DFT results

[r2SCAN+rVV10] P21/c-phase Hf₀.₅Zr₀.₅O₂ with an uncompensated oxygen-vacancy concentration of 3.12% of oxygen sites, clamped to the polar phase's (001) plane at +2% biaxial strain, in its own lowest orientation, one quasi-random Hf16Zr16O62 cell: average Born effective charge of Hf = 5.27 e, average Born effective charge of Zr = 5.00 e, average Born effective charge of O = -2.65 e
[r2SCAN+rVV10] monoclinic HfO₂ (P21/c), clamped to the polar phase's (101) plane at +1% biaxial strain, in its own lowest orientation (remark: the monoclinic phase is strongly distorted): average Born effective charge of Hf = 5.31 e, average Born effective charge of O = -2.66 e
[r2SCAN+rVV10] noncentrosymmetric orthorhombic Pca2₁ polymorph of Hf₀.₅Zr₀.₅O₂, (011) film at -2% biaxial strain, one quasi-random Hf16Zr16O64 cell: average Born effective charge of Hf = 5.25 e, average Born effective charge of Zr = 5.34 e, average Born effective charge of O = -2.65 e
[r2SCAN+rVV10] monoclinic (P21/c) HfO2 with uncompensated vacancies on 3.12% of the O sites, clamped to the polar phase's (111) plane at 0% biaxial strain, in its own lowest orientation, Hf32O62 cell (remark: the monoclinic phase is strongly distorted): average Born effective charge of Hf = 5.11 e, average Born effective charge of O = -2.64 e
[r2SCAN+rVV10] vacancy-compensated, anion-doped Pca2₁ HfO₂ with N on 3.12% of anion sites and 1.56% of O sites empty, (111) film at +2% biaxial strain, Hf32O61N2 cell: average Born effective charge of Hf = 5.15 e, average Born effective charge of O = -2.60 e, average Born effective charge of N = -3.04 e